TiCl4 on clean TiC(100) (undissociated, 0.82 molecules/nm²) was studied in vdW-DF2, where its shortest Ti_ads–C_surf bond distance equals 1.96 Å.